We ran HSE06 with spin–orbit coupling on Hg2ZnS3 in P3m1 and found that its σ/τ (undoped, 600 K) is 0.00047 ×10¹⁸ per Ω m s and its σ/τ (undoped, 900 K) is 0.018 ×10¹⁸ per Ω m s.